We ran GGA-PBE on hexagonal GaInSc2O6 (space group No. 187) and found that its mean electron effective mass is 0.39 m_e.

We ran SevenNet-0 (machine-learned potential) on orthorhombic Ru3VZr2Si3 (space group No. 38) and found that its lowest optical phonon at the zone centre (negative if imaginary) is 97.43 cm⁻¹.

When trigonal Cd2MgO3 (space group No. 164) ((0001)-plane biaxial strain: -2%) is calculated with MACE-MPA-0 (machine-learned potential) (remark: without LO-TO splitting), the highest zone-center phonon frequency is 505 cm-1.

We ran PET-OMAD-S+D3(BJ) (machine-learned potential) on HgZnSe2 (space group P3m1) (P3m1 order with 12% unlike pairs) and found that its energy relative to the P3m1 order with 25% unlike pairs is -0.883 meV/atom.